DFT results

compound; space group; functional; remark; magnetic moment [μB/atom]
CsCa8Ga9Ta2Si6TeO42; P1; r²SCANh; -; 0.0
Al2YNdO6; P21/m; r²SCAN; 4f moments left out; 0.0
CaNi4Ge2; I4/mcm; r²SCAN; -; 0.0
TiRe5N3; P63mc; r²SCAN; -; 0.0
Co4Mn2NbSb4; P4/mmm; r²SCAN; -; 1.0
WSc2O6; P21/c; r²SCAN; -; 0.0
V2ZnO4; Fd-3m; r²SCAN; the magnetic order is undecided; 0.0
Au2Ag7; P-31m; r²SCAN; -; 0.0
Fe8GaGe2; Immm; r²SCAN; -; 1.8
CdCl2; P42/mnm; r²SCAN; -; 0.0
AlIn12P13; R3; HSE; -; 0.0
Ta4Pb5O15; P-3m1; HSE; -; 0.0